DFT results

According to rVV10, an atomically thin sheet of As₂STe₂ in R-3m (3L) has an electron effective mass m* of 0.08 m_0. According to DFT (LDA), S₆SiSn₃ in R3 has an electron effective mass m* of 0.31 m_0. According to hybrid DFT (HSE06), Bi₂CaO₆ in P-31m has an electron effective mass m* of 0.37 m_0. According to HSEsol, Al₃As₂GaP₂ in P-1 has an electron effective mass m* of 0.27 m_0. At the DFT-PBEsol level, CdGa2SnO6 in C2/c shows an electron effective mass m* of 0.25 m_0. At the MS-B86bl level, Cd₃Mg₂S₂Se₃ in Cm shows an electron effective mass m* of 0.18 m_0. At the DFT (r2SCAN) level, La₂LuO₆Sc in P3m1 shows an electron effective mass m* of 1.29 m_0. At the DFT-PBEsol level, Ge₃SSn₂Te₄ in Cm shows an electron effective mass m* of 0.25 m_0. According to r2SCAN+rVV10, Cl₆CrRbV in P312 (remark: doubtful) has an electron effective mass m* of 4.84 m_0. According to DFT (r2SCAN), Hg₂O₄SrZn in P2/m has an electron effective mass m* of 0.49 m_0. At the DFT-PBEsol level, Ag₂CdS₄Sn in Pmn2₁ (remark: doubtful: the gap is so narrow that the bands may be inverted) shows an electron effective mass m* of 0.06 m_0. According to HSE06+D3(BJ), InSSbSe₂ in P3m1 has an electron effective mass m* of 0.17 m_0. At the DFT-PBEsol level, O₆SbSr₂Y in R-3 shows an electron effective mass m* of 0.42 m_0. According to PBEsol+U, Mg₂O₈SrV₂ in R3m has an electron effective mass m* of 3.01 m_0. At the MGGAC level, As₂GeMg₂P₂Si in C2 shows an electron effective mass m* of 0.37 m_0. At the rev-vdW-DF2 level, an atomically thin sheet of BiSbSeTe₂ in R-3m (3L) shows an electron effective mass m* of 0.08 m_0. According to DFT (r2SCAN), BaGa₂Se₄ in Cccm has an electron effective mass m* of 0.38 m_0. At the r2SCAN+D3(BJ) level, As₆Be₄NSbSi₄ in P1 (remark: doubtful: the gap is so narrow that the bands may be inverted) shows an electron effective mass m* of 0.28 m_0. At the DFT-PBEsol level, BaH₃N₃Sr₅ in P31m shows an electron effective mass m* of 0.62 m_0. At the DFT (r2SCAN) level, Cu₂HfSe₄Tl₂ in C2/m shows an electron effective mass m* of 0.38 m_0. According to DFT-PBEsol, beryllium telluride (BeTe) in F-43m has an electron effective mass m* of 0.33 m_0. At the r2SCAN+D3(BJ)-ATM level, GaIn₄P₅ in I-4 shows an electron effective mass m* of 0.09 m_0. At the DFT-PBEsol level, CsPbInBr6 in P312 shows an electron effective mass m* of 0.95 m_0. At the DFT-PBEsol level, CaGaLaS₄ in P2₁/m shows an electron effective mass m* of 0.50 m_0.